First-principles data

r2SCAN + T-matrix and Boltzmann transport gives substitutional F (F_C) in diamond (C) (charge +1, defect conc. 1E20 cm-3, w/o free-carrier scattering) (remark: this method missed its lab check on dopants that give free carriers) an average inverse relaxation time for phonon-defect scattering at 4 THz of 0.69 ns⁻¹, an average inverse relaxation time for phonon-defect scattering at 6 THz of 6.2 ns⁻¹, an average inverse relaxation time for phonon-defect scattering at 8 THz of 120 ns⁻¹, an average inverse relaxation time for phonon-defect scattering at 12 THz of 71 ns⁻¹, an average inverse relaxation time for phonon-defect scattering at 16 THz of 100 ns⁻¹ and an average inverse relaxation time for phonon-defect scattering at 24 THz of 100 ns⁻¹.